Computed values

A Hf atom (in C2H6HfN; bonded to N, and to 4 O of the surface) of the adsorbed product of the step O-H* + (O)2Hf(NMe2)2* → (O)3Hf(NMe2)* + HNMe2 (earlier: Hf(NMe2)4 binds at O-H and loses NMe2 as HNMe2, then the grafted group loses NMe2 as HNMe2 to another O-H) on hydroxylated monoclinic HfO2(001) surface (7.6 bridging OH/nm²) (coverage 0.95 × 10¹⁴ cm⁻²) was studied in PBEsol ΔSCF on r2SCAN+rVV10 geometries (remark: its lab check passed, but had no case like this; its calibration, in a metal, may not carry over; the product may have lower forms; less sure for a transition metal in a compound), where its binding energy E_b of the hafnium 4f7/2 level with respect to the vacuum level of the surface without adsorbates (calibrated to one measured line) equals 20.14 eV.